compound & space group & system & theory & result & experiment \\
\hline
Tl₃TeBr & C2/m, no. 12 & - & r2SCAN meta-GGA & lowest optical phonon at the zone centre (negative if imaginary) 15.79 cm⁻¹ & - \\
PtTe & R3̄m, no. 166 & uniaxially strained by +2.4% along [11̄00] & rev-vdW-DF2 & lowest optical phonon at the zone centre (negative if imaginary) 85.31 cm⁻¹ & - \\
silver aluminum sulfide (AgAlS₂) & P3m1, no. 156 & - & DFT (PBEsol) & lowest optical phonon at the zone centre (negative if imaginary) 48.12 cm⁻¹; mean electronic relative permittivity 8.033; long-wavelength refractive index (mean over directions) 2.834 & AgAlS2 (chalcopyrite, I-42d): refractive index 2.3 \\
AlGa₂As₂Sb & P3m1, no. 156 & - & DFT (PBEsol) & lowest optical phonon at the zone centre (negative if imaginary) 46.45 cm⁻¹; mean lattice thermal conductivity at 300 K 20.66 W/(m K); lattice thermal conductivity across the c axis at 300 K 22.08 W/(m K); lattice thermal conductivity along the c axis at 300 K 17.83 W/(m K); mean lattice thermal conductivity at 300 K with a single isotope of each element 21.03 W/(m K) & - \\
ZrAgAl & P6̄m2, no. 187 & uniaxially strained by +1.5% along [0001] & HSE06 hybrid DFT & lowest optical phonon at the zone centre (negative if imaginary) 109.0 cm⁻¹ & - \\
Y₂CN₂O₂ & P3̄m1, no. 164 & - & DFT (PBEsol) & lowest optical phonon at the zone centre (negative if imaginary) 120.5 cm⁻¹; mean electronic relative permittivity 4.121; long-wavelength refractive index (mean over directions) 2.030; birefringence (extraordinary less ordinary index) 0.313 & - \\
MgCaS₂ & R3̄m, no. 166 & - & DFT (PBEsol) & lowest optical phonon at the zone centre (negative if imaginary) 174.9 cm⁻¹; mean lattice thermal conductivity at 300 K 11.23 W/(m K); lattice thermal conductivity across the c axis at 300 K 10.84 W/(m K); lattice thermal conductivity along the c axis at 300 K 12.02 W/(m K); mean lattice thermal conductivity at 300 K with a single isotope of each element 11.71 W/(m K) & - \\
Mg2Zn4SeTe5 & P3m1 & - & PET-OMAD-S (machine-learned potential) & lowest optical phonon at the zone centre (negative if imaginary) 23.38 cm⁻¹; mean lattice thermal conductivity at 300 K 5.130 W/(m K); lattice thermal conductivity across the c axis at 300 K 5.415 W/(m K); lattice thermal conductivity along the c axis at 300 K 4.559 W/(m K); mean lattice thermal conductivity at 300 K with a single isotope of each element 5.279 W/(m K) & - \\
TaTi₂Ru & P4/mmm, no. 123 & - & PET-OMat-S (machine-learned potential) & lowest optical phonon at the zone centre (negative if imaginary) 126.7 cm⁻¹ & - \\
aluminum monosulfide (AlS) & P6₃/mmc, no. 194 & external pressure of 3 GPa & HSE06+D3 & lowest optical phonon at the zone centre (negative if imaginary) 38.32 cm⁻¹ & - \\
Be3CdS3Se & R3m & - & DFT (PBEsol) & lowest optical phonon at the zone centre (negative if imaginary) 44.38 cm⁻¹ & - \\
MgScTi & P3m1, no. 156 & in the unit cell of MgScZr & HSE12 & lowest optical phonon at the zone centre (negative if imaginary) 86.52 cm⁻¹ & - \\
LaTi₂Ga₂ & I4/mmm, no. 139 & - & DFT (PBEsol) & lowest optical phonon at the zone centre (negative if imaginary) 120.8 cm⁻¹ & - \\
ZrRuN & P4/nmm, no. 129 & - & optB88-vdW & lowest optical phonon at the zone centre (negative if imaginary) 118.5 cm⁻¹ & - \\
SrBi₂O₄ & R3̄m, no. 166 & - & r2SCAN+D3(BJ) & lowest optical phonon at the zone centre (negative if imaginary) 43.38 cm⁻¹ & - \\
1T-PdSe2 & P-3m1 & at 20 GPa & rev-vdW-DF2 & lowest optical phonon at the zone centre (negative if imaginary) 135.2 cm⁻¹ & - \\
orthorhombic vanadium pentoxide & Pmmn, no. 59 & uniaxially strained by +4.5% along [010] & DFT (PBEsol) & lowest optical phonon at the zone centre (negative if imaginary) 68.36 cm⁻¹ & - \\
Sr₂Se₃ & I4₁md, no. 109 & - & HSE06 hybrid DFT & lowest optical phonon at the zone centre (negative if imaginary) 10.63 cm⁻¹ & - \\
AlRuPdIn & F4̄3m, no. 216 & - & HISS+SOC & lowest optical phonon at the zone centre (negative if imaginary) 169.7 cm⁻¹ & - \\
Al₂Ge₂O₇ & C2/m, no. 12 & - & DFT (PBEsol) & lowest optical phonon at the zone centre (negative if imaginary) -95.99 cm⁻¹; mean electronic relative permittivity 3.441; long-wavelength refractive index (mean over directions) 1.855 & - \\
BaIn2O4 & Fd-3m & at 6 GPa & r2SCAN meta-GGA & lowest optical phonon at the zone centre (negative if imaginary) 93.95 cm⁻¹; mean electronic relative permittivity 3.981; long-wavelength refractive index (mean over directions) 1.995; birefringence (extraordinary less ordinary index) 0.000 & - \\
Y2LuAlO & P4/mmm & at 10 GPa & DFT (PBEsol) & lowest optical phonon at the zone centre (negative if imaginary) 131.0 cm⁻¹ & - \\
YCu₃P & I4mm, no. 107 & - & HSE06 hybrid DFT & lowest optical phonon at the zone centre (negative if imaginary) 122.0 cm⁻¹ & - \\
CrB-type yttrium monosilicide & - & uniaxially strained by -0.8% along [100] & r2SCAN meta-GGA & lowest optical phonon at the zone centre (negative if imaginary) 154.2 cm⁻¹ & - \\